Computed values

crystal & symmetry & system & functional & remark & equilibrium activation energy of diffusion by Ti vacancies, from its most stable site (Ti-rich) [eV] & equilibrium activation energy of diffusion by Ti vacancies, from its most stable site (B-rich) [eV] \\
\hline
TiB₂ & No. 191 & lanthanum impurity atoms dissolved, rich limits set by the pure elements or spontaneous vacancies, ignoring other compounds & optB86b-vdW on r2SCAN geometries & the same calculation in r2SCAN missed its lab check; may not be converged with the cell's size; this route is in doubt & 10.65 & 7.36 \\